Rh adatom on Ir(111) by r2SCAN+rVV10 -> distance to the nearest Ir atom (at its lowest site) 2.48 Å, height above the clean surface's outermost atom (at its lowest site) 1.90 Å, Bader charge (at its lowest site) 0.10 e, magnitude of its Hirshfeld spin moment (at its lowest site) 0.59 μB, energy in the hcp hollow less that in the fcc hollow -0.016 eV